DFT-PBEsol predicts that a neutral Ag-on-Ca antisite in CaAg in Cmcm (24-atom cell) has a D(E) averaged from about 0.4 eV below to about 0.4 eV above EF of 0.511 states/eV per atom.